First-principles data

Q: What does DFT (PBEsol) give for Cs4Co2Se3SF2 [Cm]?
A: The mean atomic volume is 22.8 Å^3/atom.

Q: What does r2SCAN meta-GGA give for the (11-20) surface of TlMnAsI6 [P312] (3.7 Å film)?
A: The net magnetization is 0.56 μB/atom.

Q: What does HSE06 hybrid DFT give for a (110)-oriented SnSi3C2Ge2 surface [Fmm2] (film thickness 4.9 Å)?
A: The computed bandgap is 1.11 eV.

Q: What does r2SCAN+rVV10 give for a cobalt dopant on a palladium site in L12 VPd3 (site fraction 1/24)?
A: The total magnetic moment per cell is 14.39 μ_B.

Q: What does r2SCAN+rVV10 give for the (110) surface of Fe3Al5 [P4/mmm] (10.4 Å film) (remark: doubtful)?
A: The specific surface energy is 1.92 J/m².

Task: estimate the AM05 result for a neutral silicon vacancy (site 2 of 6) in SnSi6 [C2/m] (42-atom supercell, Si-rich conditions) (remark: doubtful: it includes the strain energy of another functional's geometry).
Answer: defect formation enthalpy ΔHf 3.22 eV

Q: What does vdW-DF give for a (110)-oriented Mg2ScZn surface [P4mm] (film thickness 8.9 Å) (remark: doubtful: it includes the strain energy of another functional's geometry)?
A: The specific surface energy is 0.98 J/m².

Task: estimate the DFT-LDA result for In2ZrTiF10 [Cm] (remark: doubtful: it includes the strain energy of another functional's geometry).
Answer: formation energy -3.23 eV per atom

Task: estimate the r2SCAN meta-GGA result for a neutral Ge vacancy (next to 2 Ge and 2 Si) in Sn5Ge4Si3 [Cm] (36-atom cell).
Answer: average DOS within approximately ±0.4 eV of the Fermi level 0.158 states/eV per atom

Q: What does r2SCAN meta-GGA give for a (11-20)-oriented Hf6SnC surface [R-3] (film thickness 4.2 Å)?
A: The average nearest-neighbor distance is 2.272 angstrom, the height difference between the highest and lowest nuclei in the film is 3.286 angstrom and the minimum nearest-neighbour distance is 2.104 angstrom.

Q: What does DFT (PBEsol) give for a neutral aluminum-on-nickel antisite defect (next to 8 Al, 5 Ni and 1 Ru) in Ru2CoNi3Al6 [P4mm] (48 atoms/cell)?
A: The average DOS within approximately ±0.4 eV of the Fermi level is 0.449 states/eV per atom.

Q: What does r2SCAN+SOC give for a neutral tungsten vacancy (4-fold site) in W3B2 [P4/mbm] (30 atoms/cell)?
A: The average DOS within approximately ±0.4 eV of the Fermi level is 0.388 states/eV per atom.

Q: What does r2SCAN meta-GGA give for the (100) surface of PdAu2Sn6 [C2/m] (20.2 Å film)?
A: The work function Φ is 4.41 eV.

Q: What does HSE06 hybrid DFT give for Co substituting for Cu in LaCuZnGa2 [I-4m2] (1 in 5)?
A: The ΔE_sub is -0.09 eV.

Q: What does DFT-LDA give for the (010) surface of Al2O3 [C2/c] (5.7 Å film)?
A: The specific surface energy is 1.87 J/m².
In experiments on Al2O3 (phase not stated), the mean surface energy is 0.905 J/m² (polycrystal).

Q: What does r2SCAN meta-GGA give for a zirconium dopant on a molybdenum site (12-fold site) in Mo3B2 [P4/mbm] (site fraction 1/18)?
A: The average DOS within approximately ±0.4 eV of the Fermi level is 0.500 states/eV per atom.

Q: What does DFT (PBEsol) give for a (0001)-oriented Mn3Ge surface [P63/mmc] (film thickness 6.2 Å) (remark: doubtful)?
A: The average DOS within approximately ±0.2 eV of the Fermi level is 0.886 states/eV per atom, the spin polarization P close to the Fermi level is -33.12 % and the maximum atom-resolved spin moment is 2.141 μ_B.

Q: What does HSE06 hybrid DFT give for C substituting for P (site 1 of 5) in InGa7P5As3 [Pm] (1 in 10)?
A: The ΔE_sub is 3.49 eV.

Task: estimate the r2SCAN meta-GGA result for an indium dopant on a ruthenium site in Ru2NiAg [Cmmm] (site fraction 1/18).
Answer: cell length a 5.176 angstrom, lattice parameter b 8.141 angstrom, unit cell dimension c 2.644 angstrom, mean distance between the dopant and its 12 nearest neighbours 2.806 angstrom and volumetric strain based on volume per atom 1.796 %

Q: What does r2SCAN meta-GGA give for a tin dopant on an indium site in Ag7In [Fm-3m] (site fraction 1/4)?
A: The cell length a is 8.296 angstrom, the mean distance between the dopant and its 12 nearest neighbours is 2.944 angstrom and the volumetric strain based on volume per atom is 0.273 %.

Q: What does HSE06 hybrid DFT give for an antimony dopant on a lutetium site in M-fergusonite lutetium niobate (site fraction 1/4)?
A: The cell length a is 6.962 angstrom, the lattice parameter b is 10.92 angstrom, the unit cell dimension c is 5.016 angstrom, the mean distance between the dopant and its 8 nearest neighbours is 2.419 angstrom and the volumetric strain based on volume per atom is 1.694 %.

Q: What does HSE06 hybrid DFT give for a palladium dopant on an aluminum site (site 3 of 3) in WAl5 [P6322] (site fraction 1/30) (remark: doubtful: the average over energy may be far from the value at the Fermi level itself, and can even change the other way)?
A: The average DOS within approximately ±0.4 eV of the Fermi level is 0.163 states/eV per atom.

Q: What does DFT (PBEsol) give for Fe12Ir2AlSn [P2/m]?
A: The average DOS within approximately ±0.4 eV of the Fermi level is 0.846 states/eV per atom, the spin polarization P close to the Fermi level is -20.87 %, the VRH shear modulus G is 76.67 GPa, the Hill-averaged Young's modulus is 204.0 GPa, the maximum atom-resolved spin moment is 2.545 μ_B and the ΔH_mix relative to Fe6IrAl (R-3m) and Fe6IrSn (R-3m) is 2.127 meV per atom.

Q: What does HSE06 hybrid DFT give for a (10-10)-oriented ScHf2Rh4Zn surface [R-3m] (film thickness 6.4 Å)?
A: The computed bandgap is 0.00 eV.